First-principles data

[PBE+rVV10L] Bi2Ta3NbGe4Sb2 (I4mm) (remark: doubtful: it includes the strain energy of another functional's geometry): energy of mixing from BiNb2Ge2Sb and BiTa2Ge2Sb in the P4mm structure = -2.646 meV/atom